Compound & Case & Theory & Remark & 250 °C rate constant in the forward direction, as log10(k/s⁻¹) \\
\hline
wurtzite CoO(0001) with 5.7 bridging OH per nm² (a model of native cobalt oxide) & reaction C2H5O* → C2H4 + OH* at a full inhibitor layer of ethanol (bound by EtOH + OH* → C2H5O* + H2O; 5.7 per nm²), lateral cell area: 1.40 nm² & transition-state theory on optB88-vdW//r2SCAN+rVV10 & r2SCAN+rVV10 missed its lab check on layers' densities and losses; the initial surface has a lower form; the reference surface relaxed to a lower form; this method nearly closes the oxide's gap; with estimated vibrations & -5.1 \\
a-HfO$_2$ with an OH site density of 6.7 sites/nm² & reaction C3H4F3S* → C3H3F3 + S* + H* at a full inhibitor layer of CF3C2H4SH (bound by CF3C2H4SH + OH* → C3H4SF3* + H2O; 3.3 per nm²), lateral cell area: 1.19 nm² & transition-state theory on optB88-vdW//r2SCAN+rVV10 & r2SCAN+rVV10 missed its lab check on layers' densities and losses; one patch of a glass that a learned potential made; with estimated vibrations & -4.2 \\
bare tungsten(110) & reaction C3H7O* → C3H6O + H* at a full inhibitor layer of isopropanol (bound by iPrOH → C3H7O* + ½ H2; 4.0 per nm²), lateral cell area: 1.48 nm² & transition-state theory on rev-vdW-DF2//r2SCAN+rVV10 & r2SCAN+rVV10 missed its lab check on layers' densities and losses; with estimated vibrations & 4.5 \\
disordered RuO$_2$ adlayer on Ru(0001) with surface OH coverage of 3.8 per nm² (model of native RuOx on Ru) & reaction C4H9S* → C4H9* + S* at a full inhibitor layer of butanethiol (bound by BuSH + OH* → C4H9S* + H2O; 3.8 per nm²), lateral cell area: 1.57 nm² & transition-state theory on optB88-vdW//r2SCAN+rVV10 & r2SCAN+rVV10 missed its lab check on layers' densities and losses; its electronic state is in doubt; one patch of a glass that a learned potential made; with estimated vibrations & 1.0 \\
bare copper(111) & reaction C3H7O* → C3H7* + O* at a full inhibitor layer of isopropanol (bound by iPrOH → C3H7O* + ½ H2; 3.4 per nm²), lateral cell area: 1.48 nm² & transition-state theory on rev-vdW-DF2//r2SCAN+rVV10 & r2SCAN+rVV10 missed its lab check on layers' densities and losses; with estimated vibrations & -2.6 \\
clean (100) surface of TiN & reaction C2H5O* → C2H4O + H* at a full inhibitor layer of ethanol (bound by EtOH → C2H5O* + ½ H2; 6.7 per nm²), lateral cell area: 1.78 nm² & transition-state theory on rev-vdW-DF2//r2SCAN+rVV10 & r2SCAN+rVV10 missed its lab check on layers' densities and losses; a structure isn't fully relaxed; an approximate top, which may be no true saddle; the reference surface relaxed to a lower form; the saddle may be that of another motion; with estimated vibrations & -11.9 \\